First-principles data

rhombohedral Sm₂(CN₂)₃ in R-3c
functional: r2SCAN+rVV10
remark: 4f moments left out
net magnetization: 0.00 μB per atom

monoclinic Mg₃Al₉O₁₅N in Pm
functional: r2SCAN
net magnetization: 0.00 μB per atom

rhombohedral ZnMnTe₂ in R3m
functional: r2SCAN+rVV10
net magnetization: 0.00 μB per atom

triclinic In₅SnSb₃Te in P1
functional: HSE06+D3
net magnetization: 0.00 μB per atom

rhombohedral Cu₂₄Ta₈Se₃₁S in R3m
functional: r2SCANh
net magnetization: 0.00 μB per atom

monoclinic Ag₈Zn₄MnSc₃F₂₈ in Pm
functional: r2SCANh
remark: the magnetic order is undecided
net magnetization: 0.09 μB per atom

ScTi7Nb8C16 in P-1
functional: r2SCAN
net magnetization: 0.00 μB per atom

orthorhombic Ti₃NbN₂ in Cmcm
functional: r2SCAN
net magnetization: 0.00 μB per atom

orthorhombic LuNiIr in Imma
functional: r2SCAN
net magnetization: 0.00 μB per atom

cubic SrPtGa in P2₁3
functional: r2SCAN
net magnetization: 0.00 μB per atom

La4Sn5Si2 in P2/m
functional: r2SCAN
net magnetization: 0.00 μB per atom

Ba4GaTaO8 in Cmmm
functional: r2SCAN
net magnetization: 0.00 μB per atom

monoclinic SbTeSe₄ in P2/m
functional: optB86b-vdW
net magnetization: 0.00 μB per atom

monoclinic Cu₂HgSiTe₃S in Cm
functional: r2SCAN+rVV10
net magnetization: 0.00 μB per atom

HfTi2O in Cmmm
functional: r2SCAN+rVV10
net magnetization: 0.00 μB per atom

tetragonal Y₁₁Ge₁₀ in I4/mmm
functional: r2SCAN
net magnetization: 0.00 μB per atom

rhombohedral Zr₂Ti₂C₃ in R-3m
functional: r2SCAN
remark: the magnetic order is undecided
net magnetization: 0.00 μB per atom

LuTi8Nb8Sb7O48 in P1
functional: r2SCANh
net magnetization: 0.00 μB per atom

hexagonal Nb₂InB in P6₃/mmc
functional: r2SCAN
net magnetization: 0.00 μB per atom

orthorhombic K₂TcN₃ in Cmcm
functional: r2SCAN
net magnetization: 0.00 μB per atom

hexagonal CaY₂Ga₆ in P6/mmm
functional: r2SCAN
net magnetization: 0.00 μB per atom

tetragonal LaAg₂Si₂ in I4/mmm
functional: PBEsol
net magnetization: 0.00 μB per atom

K2Cu3Ge5O14 in P-1
functional: r2SCAN+U
net magnetization: 0.00 μB per atom

monoclinic Ba₇SrGa₃₂O₅₆ in C2
functional: r2SCAN
net magnetization: 0.00 μB per atom

tetragonal ScAu₂ in I4/mmm
functional: r2SCAN
net magnetization: 0.00 μB per atom

La4Au in I4/m
functional: r2SCAN
net magnetization: 0.00 μB per atom

ZnAl2 in P-3m1
functional: r2SCAN
net magnetization: 0.00 μB per atom

cubic Nb₆PdPt in Pm-3
functional: r2SCAN
net magnetization: 0.00 μB per atom

cubic perovskite BaPbO₃
functional: r2SCAN+rVV10
net magnetization: 0.00 μB per atom

NaZr3Te6 in P-31m
functional: r2SCAN+rVV10
net magnetization: 0.00 μB per atom

monoclinic LiPdAg₃ in C2/c
functional: r2SCAN+rVV10
net magnetization: 0.00 μB per atom

cubic ScRhSb in F-43m
functional: r2SCAN
net magnetization: 0.00 μB per atom